Formula, Space group, Case, Theory, Remark, Result
V, Im-3m, -, DFT (r2SCAN), -, enthalpy of formation 0.00 eV/atom
monoclinic MgGa₂Te₂Se₂, C2, -, r²SCAN+rVV10, -, shear elastic modulus 19 GPa; Young's modulus 49 GPa
ThPt12, Immm, (010) surface, DFT (r2SCAN), -, surface energy 1.55 J/m²
triclinic Li₃SrAlO₄, P1̄, -, "PBEsol, at the ground state's structure", -, estimated energy separation from the Ce³⁺ 5d state to the conduction band minimum 1.66 eV
monoclinic antimony selenobromide, P2₁/m, (103̄)-oriented surface, r²SCAN+D4, -, surface energy 0.17 J/m²
monoclinic ZnSc₄Hf(AsO₄)₆, Cm, (113)-oriented surface, DFT (r2SCAN), may be polar, surface energy 1.08 J/m²
monoclinic Hf₉C₄N₆, C2/c, -, DFT (r2SCAN), -, enthalpy of formation -1.58 eV/atom
tetragonal MgInGaTe₄, I4̄, -, r²SCAN+rVV10, -, net spin moment 0.00 μB/atom
tetragonal Zr₂MoCN, P4/nmm, -, DFT (r2SCAN), -, enthalpy of formation -1.21 eV/atom
monoclinic VWO₅, C2/m, -, r²SCAN+U+rVV10, the magnetic order is undecided, net spin moment 0.14 μB/atom
SrHfO3, Pnma, (100) surface, the study of adsorption in HSE06+D4 (starting from r²SCAN's structures), -, E_ads(F) from HSE06+D4 0.25 eV
hexagonal Na₃Nb₄O₈, P6̄m2, -, DFT (r2SCAN), -, net spin moment 0.00 μB/atom